- ScIn5N6 (P31m): DFT (r2SCAN) compression modulus 142 GPa
- InY2N3 (I4/mmm): PET-OMat-S (machine-learned potential) compression modulus 147 GPa
- TiZr2HfN4 (P2/m): PET-OMAD-S (machine-learned potential) compression modulus 247 GPa
- GaAs (Pa-3), lattice fixed to that of InAs: PET-OMAD-S (machine-learned potential) compression modulus 22 GPa [experiment: unstrained GaAs (F-43m): bulk modulus 74.8 GPa (single crystal, 300 K, from single-crystal elastic constants)]
- ZrHf3N4 (Cmmm): r2SCAN+D3(BJ)-ATM compression modulus 281 GPa
- ZnSe (P63mc), lattice fixed to that of ZnS: Stillinger-Weber (force field) compression modulus 240 GPa [experiment: unstrained ZnSe (zincblende, F-43m): bulk modulus 62 GPa (ultrasonic)]
- rock-salt TiN: DFT (r2SCAN) compression modulus 296 GPa [experiment: bulk modulus 277 GPa]
- Mo2NbZrN4 (P2/m): PET-OMat-S (machine-learned potential) compression modulus 291 GPa